Q: What does PBE+D3 give for wurtzite AlSb?
A: The electron band mass is 0.15 m_e.
Experiment gives AlSb (zincblende, F-43m) an electron mass of 0.39 m_e.